{"compound": "ordered InSbSe0.5Te2.5", "space_group": "R3m", "method": "PBE+D3(BJ)", "E_f [eV atom⁻¹]": -0.2}
{"compound": "Cs2TaNbO6", "space_group": "P4/mmm", "method": "GGA-PBEsol", "E_f [eV atom⁻¹]": -2.5}
{"compound": "CaO2", "space_group": "I4/mmm", "method": "PBE+D4", "E_f [eV atom⁻¹]": -1.9, "experiment": "formation enthalpy -157.5 kcal/mol (CaC2 type, 298 K)"}
{"compound": "NbReS2Se2", "space_group": "P3m1", "method": "GGA-PBEsol", "remark": "doubtful: it includes the strain energy of another functional's geometry", "E_f [eV atom⁻¹]": -0.7}
{"compound": "ordered MoSe1.5Te0.5", "space_group": "P-3m1", "system": "P-3m1 order with 6% unlike pairs", "method": "PET-OMat-S+D3(BJ) (machine-learned potential)", "E_f [eV atom⁻¹]": -0.6}
{"compound": "HfTaCSi", "space_group": "R3m", "method": "GGA-PBEsol", "E_f [eV atom⁻¹]": -0.6}
{"compound": "magnesia", "space_group": "P4/mmm", "method": "DFT-LDA", "E_f [eV atom⁻¹]": -2.6, "experiment": "MgO (fcc, Fm-3m): formation enthalpy -143.84 kcal/mol (298 K)"}
{"compound": "ZrNF", "space_group": "F-43m", "method": "PET-MAD-S 1.6 (machine-learned potential)", "E_f [eV atom⁻¹]": -2.6}
{"compound": "In3P2As", "space_group": "Cm", "system": "Cm order with 50% unlike pairs", "method": "DFT-LDA", "remark": "doubtful: it includes the strain energy of another functional's geometry", "E_f [eV atom⁻¹]": -0.2}
{"compound": "Pb2CuCdO4", "space_group": "P4/mmm", "method": "r²SCAN", "E_f [eV atom⁻¹]": -0.9}
{"compound": "BiVAs2Br2", "space_group": "Pmm2", "method": "AM05", "remark": "doubtful: it includes the strain energy of another functional's geometry", "E_f [eV atom⁻¹]": -0.2}
{"compound": "MoBC", "space_group": "P-6m2", "method": "GGA-PBEsol", "E_f [eV atom⁻¹]": 0.3}
{"compound": "Mn3Fe3GaGe", "space_group": "P4mm", "method": "MACE-MPA-0 (machine-learned potential)", "E_f [eV atom⁻¹]": -0.1}
{"compound": "strontium stannate", "space_group": "Imma", "method": "GGA-PBEsol", "E_f [eV atom⁻¹]": -2.3}
{"compound": "ZrTi3Si4", "space_group": "Pm", "method": "RPBE", "E_f [eV atom⁻¹]": -0.8}
{"compound": "BiAlO3", "space_group": "R3m", "method": "SevenNet-0 (machine-learned potential)", "E_f [eV atom⁻¹]": -2.1}